First-principles data

Task: estimate the r2SCAN result for Ti2N2O (Fmmm) (remark: doubtful: two programs disagree under PBEsol).
Answer: mean electronic relative permittivity 7.977 and long-wavelength refractive index (mean over directions) 2.824